First-principles data

Q: What does WC give for Ag3 As1 Ca3 P1 Sb1 (P6̄)?
A: The Ca₃Ag₃P₂As–Ca₃Ag₃Sb₂As mixing energy (P31m endmembers as reference) is 11.34 meV per atom.